We ran r2SCANh on Ga16Ge7N32PoZn8 (I-42m) and found that its theoretical band-gap energy (incl. SOC) is 1.52 eV, its crystal density is 6.32 g/cm^3 and its decomposition energy (negative if stable) is 89 meV per atom.
We ran HSE06 on AgF64H16Na15Pt8 (C2) and found that its theoretical band-gap energy (incl. SOC) is 3.81 eV.
We ran r2SCANh on O32Se8Te7Zr (P1) and found that its theoretical band-gap energy (incl. SOC) is 4.08 eV, its crystal density is 4.77 g/cm^3 and its decomposition energy (negative if stable) is 16 meV per atom.
We ran r2SCANh on As12Be8P4Sn7Zr (P1) and found that its theoretical band-gap energy (incl. SOC) is 1.32 eV, its crystal density is 4.86 g/cm^3 and its decomposition energy (negative if stable) is 69 meV per atom.
When Ag8Al7GaMg16Te32 (I-42m) is calculated with HSEsol, the theoretical band-gap energy (incl. SOC) is 2.25 eV, the crystal density is 4.62 g/cm^3 and the decomposition energy (negative if stable) is 6 meV per atom.
When MgO28Ta8Zn7 (C2) is calculated with r2SCANh, the theoretical band-gap energy (incl. SOC) is 4.85 eV, the crystal density is 7.03 g/cm^3 and the decomposition energy (negative if stable) is 91 meV per atom.
We ran r2SCANh on Cd16Hg15O32Zn (C2/m) and found that its theoretical band-gap energy (incl. SOC) is 1.84 eV, its crystal density is 8.85 g/cm^3 and its decomposition energy (negative if stable) is 18 meV per atom.
We ran HSEsol on Cd8Mg3PbTe12 (P1) and found that its theoretical band-gap energy (incl. SOC) is 1.24 eV, its crystal density is 5.41 g/cm^3 and its decomposition energy (negative if stable) is 38 meV per atom.
We ran r2SCANh on Sr8Pt7TiTe8O48 (P312) and found that its theoretical band-gap energy (incl. SOC) is 3.48 eV, its crystal density is 6.40 g/cm^3 and its decomposition energy (negative if stable) is -2 meV per atom.
When Be8Cd7Ge16P32Pb (I-4) is calculated with HSEsol, the theoretical band-gap energy (incl. SOC) is 0.38 eV, the crystal density is 4.27 g/cm^3 and the decomposition energy (negative if stable) is 74 meV per atom.
We ran r2SCANh on LuBi3Nb12O36 (Cm) and found that its theoretical band-gap energy (incl. SOC) is 3.41 eV, its crystal density is 6.30 g/cm^3 and its decomposition energy (negative if stable) is 20 meV per atom.
We ran HSE06 on LiBa4Sb3O12 (Im-3m) and found that its theoretical band-gap energy (incl. SOC) is 3.53 eV.